Simulation summary

r2SCAN gives HoCo3B2 (space group P6/mmm) a largest spin moment within a sphere without 4f moments of 0.60 μB.

r2SCAN + SOC gives C14H28N2O6 (space group #2) a valence spin splitting of 0.00 meV, a valence spin splitting coefficient α of 0.00 eV Å, a conduction spin splitting of 0.00 meV and a conduction spin splitting coefficient α of 0.00 eV Å.

r2SCAN predicts that Zr4SiSb7 (space group #6) has a plasma frequency of 2.48 eV, a rms Fermi velocity of 4.61 ×10⁵ m/s, a resistivity times mean free path of 39.2 ×10⁻¹⁶ Ω m², a lowest plasma frequency of 1.02 eV, a highest plasma frequency of 3.21 eV and a resistivity times mean free path along best axis of 24.3 ×10⁻¹⁶ Ω m².

r2SCAN predicts that Pt4AuZn (space group #123) has a unscreened plasma energy of free electrons of 6.71 eV, a least unscreened plasma energy over polarisations of 5.27 eV, a plasmonic quality −ε1/ε2 at 633 nm of 0.61, a sunlight absorbed by an opaque piece of 29 %, a daylight through a 10 nm film of 23 % and a width of hyperbolic range of 0.00 eV.

r2SCAN gives MnFeAlSi (space group #47) a permittivity at 633 nm (ε1) of 4.6 and a permittivity at 633 nm (ε2) of 21.

r2SCAN predicts that LaNiGa2 (space group #63) has an elastic constant (C44) of 36.9 GPa, an elastic constant (C55) of 72.2 GPa and an elastic constant (C66) of 21.2 GPa.

r2SCAN+rVV10 gives C5H12BrNO (space group P21/m) a mean Bader basin volume (C) of 8.1 Å³, a mean Bader basin volume (H) of 5.9 Å³, a mean Bader basin volume (O) of 14.4 Å³, a mean Bader basin volume (N) of 8.7 Å³ and a mean Bader basin volume (Br) of 43.2 Å³.

r2SCAN gives Ti5Zn2Sn (space group I4/mmm) (remark: metallic, and in good metals electrons carry most of the heat) a bulk over shear modulus of 1.93, a longitudinal sound speed of 5.67 km/s, a transverse sound speed of 3.14 km/s, a mean sound speed of 3.50 km/s, a Debye temperature of 407 K and a minimum lattice thermal conductivity of 1.0 W/(m K).